First-principles data

Compound & Space group & System & Theory & Energy difference ΔE with respect to the unstrained lattice [meV atom⁻¹] & ⟨σ∥⟩ (tension positive) [GPa] \\
\hline
Cs3TlF4 & R3m & -2% biaxial strain in the (0001) plane & DFT-r2SCAN & 2.196 & -0.679 \\
monoclinic Cd3In2GaP3Se3 & Cm & +1.6% biaxial strain in the (010) plane, other dimensions held & DFT-r2SCAN & 5.928 & 2.198 \\